α-CdCrO₄ was studied in the Bethe-Salpeter equation for an X-ray absorption spectrum (on r²SCAN's bands) (remark: at one of O's 2 sites), where its cross-section at the first peak of the O K edge by the Bethe-Salpeter equation equals 2.97 Mb.
BaCoO₂ (space group P3₁21) was studied in r²SCAN+U+rVV10, where its formation energy equals -2.08 eV/atom.
Cu3TaSe4 (space group I-42m) was studied in r²SCAN+rVV10, where its lowest optical vibration at Γ equals 49 cm⁻¹, its highest vibration at Γ, with the longitudinal shift equals 278 cm⁻¹ and its polar coupling factor 1/ε∞ − 1/ε0 equals 0.0131.
Within derived from Berry phases for the Born charges (r²SCAN+U), ScV₂O₆ (space group Cm) is found to have a largest principal Born charge of V of 6.07 e.
Ag₂ZnSnTe₃Se (space group Cm) was studied in Boltzmann equation in r²SCAN+rVV10 (remark: without scattering by electrons), where its ratio of the best direction's lattice thermal conductivity to the worst's at 300 K by the Boltzmann equation in r2SCAN equals 1.47, its lattice thermal conductivity in its worst direction at 300 K by the Boltzmann equation in r2SCAN equals 0.88 W/(m K) and its mean lattice thermal conductivity at 300 K by the Boltzmann equation in r2SCAN equals 1.11 W/(m K).
Within r²SCAN+rVV10, the (115) surface of Ti2AlGe3 (space group Amm2) is found to have a surface energy of 1.65 J/m2.
the Sc₂In₃Al (100) surface (space group Cmmm) was studied in r2SCAN, where its surface energy equals 1.13 J/m2.
AlSbSe₃ (space group Cmc2₁) was studied in HSE06+D3, where its formation energy equals -0.58 eV/atom.
Within r2SCAN, ZnAl₂GeN₄ (space group I4̄2m) is found to have a lattice thermal conductivity along a at 300 K by the Boltzmann equation in r2SCAN of 81.78 W/(m K), a lattice thermal conductivity along b at 300 K by the Boltzmann equation in r2SCAN of 81.78 W/(m K), a lattice thermal conductivity along c at 300 K by the Boltzmann equation in r2SCAN of 73.56 W/(m K), a free path beyond which half of the heat is carried at 300 K by the Boltzmann equation in r2SCAN of 333.9 nm, a mean lattice thermal conductivity with one isotope of each element at 300 K by the Boltzmann equation in r2SCAN of 86.57 W/(m K) and a share of the heat-carrying phonons' scattering that is by four-phonon collisions at 300 K by the Boltzmann equation in r2SCAN of 2.7 %.
CuRh₂Se₄ (space group Fd3̄m) was studied in r2SCAN, where its density equals 7.11 g/cm³, its energy above competing phases equals -41 meV/atom, its cohesive energy equals 4.04 eV/atom and its states at Fermi level equals 0.76 per eV per atom.
Within AMSET without the carriers' screening of phonons (r²SCAN's bands fitted to HSE06's, with spin-orbit coupling), CaGeSe₂ (space group R3̄m) (temperature: 900, bands: hse06, carriers: holes, doping: 19) is found to have a Seebeck coefficient with 10¹⁹ holes per cm³ at 900 K by AMSET of 434 μV/K, a peak power factor with holes at 900 K by AMSET of 6.8 μW/(cm K²), a peak power factor with holes at 900 K by AMSET along the best axis of 8.3 μW/(cm K²), a ratio of the best axis's peak power factor with holes at 900 K by AMSET to the worst axis's at that doping of 2.2 and a peak figure of merit with holes at 900 K for an assumed lattice of 0.38.
Co₂CuGe₂ (space group Pmma) was studied in r2SCAN, where its formation energy equals -0.06 eV/atom.
Within r2SCAN, the wurtzite-derived Mg₂SbN₃ (100) surface is found to have a surface energy of 1.41 J/m2.
NaAl6Sb7Te8Cl24 (space group P1) was studied in r²SCAN+rVV10, where its volume equals 29.9 Å³/atom.
Within Boltzmann equation in the hybrid HSE06, Mg₃NiO₄ (space group Pm3̄m) is found to have a share of the lattice thermal conductivity that is tunnelling between modes at 300 K by the Boltzmann equation in HSE06 of 2.00 % and a mean width of the phonons, as a share of their frequency, in HSE06 at 300 K of 0.9 %.
Within the Bethe-Salpeter equation (on r²SCAN's bands), MgSbF₅ (space group P2₁/c) is found to have a binding energy of the lowest singlet exciton by the Bethe-Salpeter equation of 1.278 eV, a height of the first bright exciton above the lowest singlet of 364 meV, a separation of the lowest singlet from the first that isn't dark of 364 meV, a total oscillator strength of the first bright exciton of 3.25 per nm³, a best-polarised oscillator strength of the first bright exciton of 9.7 per nm³ and a height of the lowest singlet exciton above the lowest triplet of 1298.7 meV.